[PBEsol] ordered KAuI₀.₅Cl₁.₅ [Cm]: E_f = -1.01 eV/atom
[LDA] SnGeO₃ [R3] (remark: doubtful: it includes the strain energy of another functional's geometry): E_f = -1.75 eV/atom
[PBEsol+SOC] Rb2CaThSe4 [P2/m] (remark: doubtful: it includes the strain energy of another functional's geometry): E_f = -1.65 eV/atom
[MACE-MPA-0 (machine-learned potential)] In7N2P4As [R3m]: E_f = -0.03 eV/atom
[OFR2] Ta2Ru2RhCo3 [C2/m]: E_f = -0.22 eV/atom
[OFR2] AuSnSb [P2₁3]: E_f = -0.13 eV/atom
[PBEsol] ZrHf2SSe5 [P3m1] (remark: doubtful: it includes the strain energy of another functional's geometry): E_f = -1.38 eV/atom
[HSE06] BaNiAs₂ [Cmcm]: E_f = -0.79 eV/atom
[r²SCAN] MgY₂Ag [P4/mmm]: E_f = -0.22 eV/atom
[SevenNet-l3i5 (machine-learned potential)] MgHg₂O₃ [Pmm2]: E_f = -0.96 eV/atom
[r²SCAN] LaYSbSe [P2/m]: E_f = -1.78 eV/atom
[HSE06] Na2CuBi [Cmcm]: E_f = -0.30 eV/atom
[r²SCAN] Co4Al3Si [Im-3m]: E_f = -0.54 eV/atom
[LDA] MgSnN₂ [I-42d]: E_f = -0.62 eV/atom
[HSE06] ordered TaZrGe₀.₅Si₀.₅ [P4mm]: E_f = -0.34 eV/atom
[rev-vdW-DF2] MgZn₅CdO₇ [Cm] (remark: doubtful: it includes the strain energy of another functional's geometry): E_f = -1.68 eV/atom